Simulation summary

Calculations on monoclinic C₂I₄O₂Pt₂ (C2/c) (at 4 GPa) with r2SCAN+D3(BJ) yield a maximum distance from I to its first-shell neighbors of 2.643 Å and a volume strain εV of -18.77 %.
Calculations on AuTlI4 (C2/m) (at 1 GPa) with r2SCAN yield a maximum distance from I to its first-shell neighbors of 2.652 Å and a volume strain εV of -7.471 %.